DFT results

[HSE06] Al2O3/GaN(0001) interface with a nearby oxygen vacancy, 1.1 Å into the amorphous Al2O3 from interface 2, the N face, (000-1), of GaN against Al2O3, at a site bonded to 3 Al, Fermi level at the VBM of GaN, against O2 molecules (remark: one site in one model; not checked against measurements): formation energy (charge +1) = 4.43 eV
[HISS] oxygen vacancy (V_O) close to the interface between amorphous Al2O3 and amorphous InGa3Zn2O8, 4.2 Å into the amorphous Al2O3 from interface 1, at a site bonded to 4 Al, Fermi level at the VBM of amorphous InGa3Zn2O8, against O2 molecules (remark: one site in one model; not checked against measurements): formation energy (charge +1) = 3.12 eV, formation energy (charge 0) = 7.09 eV
[r2SCAN+rVV10//rev-vdW-DF2] adsorbed Ta(CH3)3(NH3)Cl2 on ε-TaN(10-11) (N termination) (remark: the same calculation in rev-vdW-DF2 missed its lab check; some starts fell apart, so it may be short-lived): formation energy (against Ta(s), CH4(g), HCl(g), NH3(g) and H2(g)) = -3.75 eV
[HSE06] near-interfacial O_i defect in an a-HfO2/a-SiO2 stack, 0.3 Å into the amorphous HfO2 from interface 2, bonded to 2 O at charge +2, bonded to 1 Hf + 1 Si at charge -2, Fermi level at the VBM of amorphous HfO2, against O2 molecules (remark: one site in one model; probably a metastable form; not checked against measurements): formation energy (charge +1) = 0.41 eV, formation energy (charge 0) = 1.16 eV